First-principles data

When Ca3GeO (Pnma) is calculated with DFT-r2SCAN (remark: without LO-TO splitting), the highest zone-center phonon is 429 cm-1.

When SrAg$_2$SnSeS$_3$ (P1, No. 1) is calculated with r2SCAN+rVV10 (remark: without LO-TO splitting), the highest zone-center phonon is 352 cm-1.

We ran DFT-r2SCAN on Sc$_5$Sb$_4$S (I4/mmm, No. 139) (remark: without LO-TO splitting) and found that its highest zone-center phonon is 301 cm-1.

We ran r2SCAN+rVV10 on CsSnSe$_2$S (P$\bar{1}$, No. 2) (remark: without LO-TO splitting) and found that its highest zone-center phonon is 352 cm-1.

We ran DFT-r2SCAN on CuAu-ordered GaAlAs$_2$ (P$\bar{4}$m2, No. 115) (remark: without LO-TO splitting) and found that its highest zone-center phonon is 374 cm-1.

When Sr$_2$Al$_6$O$_{11}$ (Pnnm, No. 58) is calculated with DFT-r2SCAN (remark: without LO-TO splitting), the highest zone-center phonon is 966 cm-1.

When cubic Ba$_2$BiTaO$_6$ is calculated with DFT-r2SCAN (remark: has imaginary modes; without LO-TO splitting), the highest zone-center phonon is 809 cm-1.

We ran r2SCAN+rVV10 on K2Cd2Te2Se (C2/m) (remark: has imaginary modes; without LO-TO splitting) and found that its highest zone-center phonon is 217 cm-1.

We ran DFT-r2SCAN on AgBiCr4O14 (I4) (remark: has imaginary modes; without LO-TO splitting) and found that its highest zone-center phonon is 1013 cm-1.

When CuMnPdO$_4$ (Imma, No. 74) is calculated with PBEsol+U (remark: without LO-TO splitting), the highest zone-center phonon is 578 cm-1.

We ran DFT-r2SCAN on KO3 (I4/mcm) (remark: without LO-TO splitting) and found that its highest zone-center phonon is 1084 cm-1.

We ran DFT-r2SCAN on Ba(BrO$_3$)$_2$ (barium bromate) (C2/c, No. 15) (remark: without LO-TO splitting) and found that its highest zone-center phonon is 828 cm-1.